First-principles data

Crystal & System & Functional & Remark & Result \\
\hline
heavily oxygen-doped GaAlAs2 (P-4m2) with 6.25% arsenic-site substitution (1.4×10²¹ cm⁻³) & ordered alloy, periodic array of neutral dopants, at the undoped r2SCAN lattice, a competing form, site symmetry m & DFT (r2SCAN) & not checked against measurements & energy relative to the favoured configuration with site symmetry mm2 -0.02 eV; mean nearest-neighbour distance of oxygen 2.445 angstrom; minimum nearest-neighbour distance of O 1.744 angstrom; length of the longest bond between oxygen and its nearest neighbours 3.258 angstrom; O displacement from the substitutional site 0.83 angstrom; mag. moment/dopant 0.95 Bohr magnetons \\
Os-doped 2H-WSe2 (P63/mmc) with 4.17% of W sites substituted (6.7×10²⁰ cm⁻³) & bulk layered crystal, periodic array of neutral dopants, at the undoped r2SCAN+rVV10 lattice, a competing form, site symmetry -6m2 & r2SCAN+rVV10 & not checked against measurements & energy relative to the favoured configuration with site symmetry mm2 0.37 eV; mean nearest-neighbour distance of osmium 2.503 angstrom; Os displacement from the substitutional site 0.00 angstrom; mag. moment/dopant 1.84 Bohr magnetons \\